Computed values

cubic ZnS, zinc-site nickel, with the pure elements as reservoirs by r²SCAN with HSE06 band edges (remark: not checked against measurements) -> formation energy with Fermi level in mid gap 1.42 eV, most stable charge with Fermi level in mid gap 0.00 e
hydroxylated monoclinic HfO2 (001) facet with 7.6 μ-OH groups per nm², Hf atom (in ClHf; bonded to Cl, and to 4 O of the surface) of the adsorbed product of the step O-H* + (O)2HfCl2* → (O)3HfCl* + HCl (earlier: HfCl4 binds at O-H and loses Cl as HCl, then the grafted group loses Cl as HCl to another O-H), coverage 0.95 per nm² by HSE06 ΔSCF on r²SCAN+rVV10 geometries (remark: its lab check passed, but had no case like this; its calibration, in a metal, may not carry over; the product may have lower forms; less sure for a transition metal in a compound) -> core-level Hf 4f7/2 binding energy (from the vacuum level of the adsorbate-free surface, calibrated to one measured line) 21.04 eV
beta-Ga2O3 (space group C2/m), W on Ga's site, charge 0, spin 3/2, on the Ga site with 6 O at a mean 2.00 Å, about Cs symmetry, nucleus: Ga with 6 O at 1.93 to 2.09 Å, 3.13 Å from the atom with the most spin, mean of 2 alike by DD-PBE0 on HSE06 geometries (remark: the isotropic part lacks core polarization) -> isotropic ⁶⁹Ga hyperfine coupling a 51.8 MHz, axial ⁶⁹Ga hyperfine coupling b (A∥ = a + 2b) 0.79 MHz
hydrogen-terminated silicon (110) with one Si-H bond per top-layer atom, etch step (*Si)(*SiH)2Si• + CCl4(g) → (*Si)(*SiH)2SiCl + CCl3(g) (the dangling bond taking Cl from CCl4), 1.25 nm² cell by rev-vdW-DF2//r²SCAN+rVV10 (remark: r2SCAN+rVV10 missed its lab check on barriers; no saddle was found; semilocal DFT tends to lower or remove radicals' barriers; the barrier from the intact adsorbed state is unknown) -> overall barrier (largest rise from any state to a later one, desorption included) 0.30 eV
HfZrO4 (space group Pc, No. 7), gallium–tantalum complex (Ga_Hf–Ta_Hf), polar orthorhombic phase, Hf and Zr in alternate (001) planes, charge +1, spin 1/2, about C1 symmetry, nucleus: Ga with 6 O at 1.97 to 2.05 Å, part of the defect, 2.02 Å from the atom with the most spin by r²SCAN on HSE06 geometries (remark: a lower, rearranged state exists) -> quadrupole coupling eQVzz/h of ⁶⁹Ga 12.1 MHz, net spin on the atom (in its Voronoi cell) -0.009 electrons
rhombohedral perovskite LaAlO3, fluorine–strontium complex (F_O–Sr_La), in its lowest form at each charge by HSE06 (remark: not checked against measurements) -> transition level above valence band (+1/0) 0.09 eV
4H-SiC (space group P6_3mc, No. 186), fluorine–silicon complex (F_C–Si_C), in its lowest form at each charge by r²SCAN (remark: not checked against measurements) -> lowest principal value of the elastic dipole (positive if it expands the crystal) (charge 0) 8.6 eV, middle principal value of the elastic dipole (positive if it expands the crystal) (charge 0) 31.3 eV, highest principal value of the elastic dipole (positive if it expands the crystal) (charge 0) 48.0 eV
C54-TiSi2(111) surface step SiH2Cl2(a) → SiH2Cl(a) + Cl(a) (Si-terminated, 4.4 CH3CH(CH3)O/nm² preadsorbed), 1.36 nm² cell by RPBE//rev-vdW-DF2 (remark: the surface itself rearranges; the layer rearranges into a higher form than its reference, and a lower one may exist; the layer has a lower arrangement that the search missed; counts from the reactant's rearranged layer; the top may be too high, as its layer is in a higher form than the reactant's; the search may have missed a lower arrangement of the layer; getting through the layer probably has a higher barrier) -> reverse activation barrier from the separately adsorbed products 0.34 eV
AlN, magnesium–hydrogen complex (Mg_Al–H_i), net spin 1 μB at charge +1 and 0 μB at charge 0 by HSE06 + one-dimensional multiphonon theory (remark: such values missed their lab check badly, and real capture can be far faster) -> direct multiphonon capture cross-section at 300 K (hole capture at charge 0) 4.3e-15 cm², direct multiphonon capture cross-section at 150 K (hole capture at charge 0) 3.9e-15 cm², direct multiphonon capture cross-section at 450 K (hole capture at charge 0) 5.7e-15 cm², direct multiphonon capture coefficient at 300 K (hole capture at charge 0) 4e-08 cm³/s, activation energy of the capture cross-section near 300 K (hole capture at charge 0) 0.02 eV
orthorhombic-phase Hf0.5Zr0.5O2 with TiN(111) top and bottom electrodes and 5.6 O atoms added per nm², O atom (bonded to 2 Hf at 2.03 to 2.16 Å and 1 Zr at 2.05 Å; 2.9 Å from the defect's centre; 4.2 Å into the orthorhombic Hf0.5Zr0.5O2 from the electrode's outer plane that the polarization points away from) at Al on Zr's site (3.1 Å into the orthorhombic Hf0.5Zr0.5O2 from the electrode's outer plane that the polarization points away from) in a stack by r²SCAN ΔSCF (remark: atoms' shifts narrowly missed their lab check; one small model of the interface; the oxide has a head-to-head domain wall) -> core-level O 1s binding-energy shift (relative to the same atom without the defect) -0.50 eV
bare α-quartz SiO2(0001), closed by siloxane bridges, band of the Si-O stretch of O bonded to Hf and Si (one mode per cell) at the reacting site after the step HfCl4 → HfCl3* + Cl*, 1.4 nm² cell by r²SCAN+rVV10 (remark: the product may have lower forms) -> mean length of the stretching bonds 1.607 Å, Cartesian force constant between the bond's two atoms (along the bond) 26.2 eV/Å², share of the named motion in the band 59 %
Ce-doped polar orthorhombic Hf0.5Zr0.5O2 (Pca2₁) with Ce on 12.5% of cation sites, clamped to the polar phase's (111) plane at -2% biaxial strain, in its own lowest orientation, one quasi-random Hf14Zr14Ce4O64 cell by r²SCAN (remark: not checked against measurements) -> shortest edge of the pseudocubic cell 5.086 Å, middle edge of the pseudocubic cell 5.112 Å, longest edge of the pseudocubic cell 5.253 Å